Formula  Space group  Case  Functional  Remark  Result
wurtzite AlN co-doped with Ca (8.33% of cation sites) and Hf (8.33% of cation sites)  -  stress-free, one quasi-random Al40Ca4Hf4N48 cell, uniform polarization reversal through the layered hexagonal structure  r2SCAN+rVV10  -  mean anion–cation relative displacement 1.140 Å; effective charge per anion over the polarisation reversal path -3.00 e
non-crystalline InGaZnO4  -  Zn atom (bonded to 4 O at 1.90 to 2.08 Å), defect-free, quenched sample 7  HSE06 on r2SCAN geometries  such values missed their lab check; a learned potential made the glass  C_Q(⁶⁷Zn) 17.7 MHz
conversion of MoO((CH3)3CN) adsorbed on Mo(321) into surface-bound Mo((CH3)3CN) and one oxygen adatom  -  -  r2SCAN+rVV10//rev-vdW-DF2  the same calculation in rev-vdW-DF2 missed its lab check  activation energy (E_a) relative to the adsorbed reactant state 0.96 eV
amorphous gallium zinc oxide with an atomic Ga:Zn ratio of 1:1  -  Ga atom (neighbours O at 1.81, 1.81, 1.86 and 1.92 Å; nearest metal Zn at 2.95 Å; 4.54 Å from the defect) at an O vacancy (charge +1; the missing O was bonded to 2 Ga and 1 Zn; nearest metals Ga at 1.7 Å, Ga at 1.9 Å, Zn at 2.6 Å, Zn at 2.8 Å and Ga at 3.3 Å)  HSE06 on r2SCAN geometries  not checked against measurements; a learned potential made the glass; it may ionize in a larger cell; this method's Ga and In couplings were 30 to 70% too small in two measured radicals; the isotropic part lacks core polarization; this form is never the stable one in HSE06  Ga-69 isotropic HFCC 83.0 MHz; ⁶⁹Ga principal hyperfine coupling (smallest in magnitude) 79.0 MHz; principal ⁶⁹Ga HFCC (middle in magnitude) 80.0 MHz; largest-magnitude principal value of the ⁶⁹Ga hyperfine tensor 91.0 MHz
electron-impact production of Br⁺ from gaseous YBr with neutral Y and 2 free electrons in the final state  -  -  CCSD(T)//ωB97X-D3(BJ)  not checked against measurements; includes a large, rough spin-orbit shift; an atom's spin-orbit lowering may be too small  thermochemical threshold E_th(0 K) 16.26 eV
L12 Rh3Ta  -  (111) top surface, current in that plane and perpendicular to [10-1], single crystal with fully diffuse surfaces  r2SCAN + a Boltzmann size-effect model  not checked against measurements; its bulk resistivity comes from a calculation that missed its lab check  square-wire resistivity at 295 K and 5 nm linewidth 27.6 μΩ-cm; square-wire resistivity at 295 K and 10 nm linewidth 18.2 μΩ-cm; square-wire resistivity at 295 K and 20 nm linewidth 13.2 μΩ-cm
bare CoSi2(111), ending in a Si-Co-Si trilayer  -  Cl atom (in Cl3Hf; bonded to Hf) of reacted HfCl4 (split into Cl3Hf (on Co and Si) and Cl (on Co and Si)), coverage 0.91 per nm²  RPBE ΔSCF on r2SCAN+rVV10 geometries  not checked against measurements; other products may be lower  chemical shift of the chlorine 2p3/2 binding energy relative to chlorine bonded to hafnium in HfCl4 vapour, corrected by adding the work function of the adsorbate-free surface -2.63 eV
polar orthorhombic (Pca2_1) ZrO2, La on 3.12% of cation sites, Y on 3.12% of cation sites, compensating O vacancies on 1.56% of O sites  -  stress-free, one quasi-random Zr30LaYO63 cell  r2SCAN  not checked against measurements  bulk modulus (Voigt–Reuss–Hill average) 194 GPa; shear modulus (Voigt–Reuss–Hill average) 98 GPa
isolated Au atom on 2×1-reconstructed Si(100) with each dimer atom capped by one H  -  including any reaction with the surface  rev-vdW-DF2  the same calculation in r2SCAN+rVV10 missed its lab check; it reacts with the surface, and a lower structure may well be missing  E_bind vs. free atom (> 0 if bound) 2.14 eV
polar orthorhombic (Pca21) HfO2 with Sc on 12.5% of the cation sites and compensating vacancies on 3.12% of the O sites  -  (001) film at +2% biaxial strain, one quasi-random Hf28Sc4O62 cell  r2SCAN+rVV10  -  crystal volume per cation-sublattice site 34.02 Å³; average polar anion displacement relative to the fluorite structure 0.230 Å; σ_∥ (mean in-plane stress, tensile positive) 8.3 GPa
Ru  P63/mmc  in tension along [2-1-10], other stresses relaxed  RPBE  the same calculation in r2SCAN missed its lab check  tensile σ_ideal (first true-stress peak) 27.5 GPa
suspended 3-cation-layer-thick membrane cut parallel to the (011) plane of polar orthorhombic HfO2 (Pmn2_1)  -  indexed on a 3.4 × 5.1 × 3.8 Å cell, bare, faces named by its polarization as cut  r2SCAN+rVV10  not checked against measurements; the film left that phase as it relaxed, and what it became depends on the search  surface excess energy per unit area relative to the parent crystal, averaged over both sides 1.333 J m-2; E_rel (reference: bulk monoclinic P21/c) 712.2 meV per cation; vacuum level difference between the polar faces (positive minus negative) 0.00 eV
the reaction TiCpCl3(g) + 12 Al(CH3)2Cl(g) → Al3Ti(s) + 6 Al(CH3)Cl2(g) + 3 AlCl(g) + 5/2 C2H2(g) + 18 CH3(g)  -  -  optB88-vdW//rev-vdW-DF2  this method missed its lab check, putting depositions too far uphill  ΔE_elec of reaction 42.75 eV; Gibbs reaction energy at 200 °C, all gases at 1 bar each 30.22 eV; Gibbs reaction energy at 300 °C, all gases at 1 bar each 28.01 eV; Gibbs reaction energy at 400 °C, all gases at 1 bar each 25.82 eV
TaF5 adsorbed at the bare (100) face of cubic TaN, distorted  -  coverage 0.65 per nm², intact  r2SCAN+rVV10  distant slab atoms move, so it may depend on the cell's size; the thin slab distorts; the surface is metastable, as it has a lower form  net Bader charge of the adsorbate -1.09 e; work function change upon adsorption 0.91 eV
SiH2F adsorbed on Ni/Si-terminated NiSi(111)  -  -  RPBE//rev-vdW-DF2  the same calculation in rev-vdW-DF2 missed its lab check  energy of formation from HF(g), SiH4(g) and H2(g) -1.48 eV
adatom of Pd on free-standing pentagonal monolayer PdSe2  -  -  HSE06  a hybrid suits the metal reservoir poorly; not checked against measurements  formation energy for charge state q = 0, with μ_Pd from face-centered cubic Pd 1.08 eV; neutral defect formation energy (Se-rich) 2.38 eV; neutral defect formation energy (Pd-rich) 1.08 eV
gas-phase dissociation SiH2(OtBu) → SiH2 + OtBu  -  -  r2SCAN-D4//ωB97X-D3(BJ)  not checked against measurements  bond dissociation energy (BDE) at 0 K 3.91 eV
polar orthorhombic (Pca21) ZrO2 with Se on 1.56% of the anion sites  -  stress-free, Zr32O63Se cell  r2SCAN+rVV10  -  crystal volume per cation-sublattice site 34.29 Å³; average polar anion displacement relative to the fluorite structure 0.306 Å
a-SiO2 with a surface OH coverage of 4.1 per nm²  -  reaction O-H* + SiMe(NMe2)3 → O-SiMe(NMe2)2* + HNMe2 (SiMe(NMe2)3 = tris(dimethylamino)(methyl)silane), 1.45 nm² cell  rev-vdW-DF2//r2SCAN+rVV10  r2SCAN+rVV10 missed its lab check on barriers; one patch of a glass that a learned potential made; the slab has a lower form  reaction barrier from the adsorbed state 0.76 eV; energy of the transition state with respect to the separated reactants -0.43 eV; max ΔE‡ from a minimum on the path 0.97 eV
reaction Al(CH3)2Cl* → Al(CH3)Cl* + CH3* on Al/Co-terminated CoAl(110) precovered with 1.9 (EtCp) per nm²  -  1.6 nm² cell  harmonic transition-state theory on rev-vdW-DF2  this method missed its lab check on clean surfaces' barriers; the program warned about an electronic state; it may split as it lands; may be too fast, as any rise to the separated fragments isn't counted  log10 of the rate constant of the forward reaction in s⁻¹ at 200 °C 8.2; log10 of the rate constant of the forward reaction in s⁻¹ at 300 °C 8.8; log10 of the rate constant of the forward reaction in s⁻¹ at 400 °C 9.2
Zr3As2  Pnma  r2SCAN structure, axes b < c < a  PBEsol + Boltzmann transport with a constant mean free path  the same calculation in r2SCAN missed its lab check  apparent Hall density at T = 295 K based on the magnitude of the average R_H 1.92 ×10²² cm⁻³; Hall-effect mobility at 295 K per nm of carrier mean free path 1.09 cm²/(V s)
an O vacancy near the interface of HfO2/SiO2 on Si(001)  -  4.5 Å into the amorphous HfO2 from interface 2, the first interface of SiO2 with HfO2, total charge 0, reaction: the O vacancy + H2 → 2 H on its cations  RPBE + transition-state theory with a kT/h prefactor  one path at one site in one model; not checked against measurements  common logarithm of the forward rate coefficient in s⁻¹, with zero-point correction, at 125 °C 9.6; common logarithm of the forward rate coefficient in s⁻¹, with zero-point correction, at 400 °C 11.2; decadic logarithm of the ZPVE-corrected rate constant of the reverse reaction in s⁻¹ at 125 °C -7.7; decadic logarithm of the ZPVE-corrected rate constant of the reverse reaction in s⁻¹ at 400 °C 1.0
amorphous In-Ga-Zn oxide (In:Ga:Zn = 3:2:1)  -  O atom (of a hydroxyl; neighbours Zn at 2.06 Å (which has 5 O), Ga at 2.11 Å (5 O), In at 2.49 Å (6 O); H at 0.970 Å; 0.97 Å from the defect) at interstitial H (charge -1; as a hydroxyl; nearest metals Zn at 2.5 Å, Ga at 2.5 Å, In at 2.7 Å, In at 2.8 Å and Ga at 3.0 Å)  r2SCAN  not checked against measurements; a learned potential made the glass; metals trap two of the electrons, and in HSE06 such forms are almost never as stable as charge +1; without the cell's charged background, about 0.2 eV higher per unit of positive charge; with the core hole its sign may differ  initial-state O 1s core-level shift (CLS) from the mean O binding energy in the defect-free film -0.03 eV; initial-state O 1s core-level shift (CLS) from the same atom's binding energy in the pristine structure 0.61 eV
a free-standing (001) film of 7 cation layers cut from polar orthorhombic (Pca21) Hf0.5Zr0.5O2  -  polar axis c, Hf and Zr in alternate planes, bare, faces named by its polarization as cut  PBEsol on r2SCAN+rVV10 geometries  not checked against measurements; the film left that phase as it relaxed, and what it became depends on the search  surface excess energy per unit area relative to the parent crystal, averaged over both sides 1.592 J m-2; E_rel (reference: bulk monoclinic P21/c) 431.3 meV per cation; vacuum level difference between the polar faces (positive minus negative) 0.08 eV